{"formula": "WF₆/freestanding 1L-MoS₂ with V_S in the top S plane at a concentration of 1 per 16 sites of that plane", "case": "adsorbed as the whole molecule, 0.72 per square nanometre", "xc": "r2SCAN+rVV10", "shortest adsorbate-surface W(ads)···S(surf) contact (non-bonded) [angstrom]": 4.25, "maximum change in W–F bond length upon adsorption [angstrom]": 0.006}